At the HSE06 level, PbSc2RuO6 in R3 (+2% biaxial strain in the (0001) plane, other dimensions held) shows a theoretical VBM–CBM gap of 1.48 eV.

According to r2SCAN, BaS3Zr in Cmmm has a formation energy per atom of -2.11 eV per atom.

In experiments on HfS2 (hexagonal, P-3m1) at ambient pressure, the density is 6 g/cm³. In experiments on HfS2 (octahedral coordination, P-3m1) at ambient pressure, a = 3.635, c = 5.837 Å. At the r2SCAN+D3(BJ) level, 1T-HfS2 in P-3m1 (at 1 GPa) shows an a of 3.614 Å, a lattice constant c of 5.757 Å, a calculated density of 6.187 g/cm³, a nearest-neighbor distance averaged over all atoms of 2.534 Å and an average distance from the S site to its 3 nearest neighbors of 2.534 Å.

According to r2SCAN-L, CdO3Sn in P21/m (remark: doubtful) has a hole effective mass mh* harmonically averaged over directions of 0.861 m0.

According to r2SCAN, ordered Sc0.5In0.5N in Pmmn has a formation energy per atom of -1.05 eV per atom.

At the HSE06 level, MgTiIrGa in F-43m shows a theoretical lowest direct band-gap energy E_dir of 1.745 eV.

At the WC level, HfTaNi4Si4 in Cmmm shows a formation energy per atom of -0.68 eV per atom.

According to PBEsol, CsCd4P3 in P4/mmm has a formation energy per atom of -0.18 eV per atom.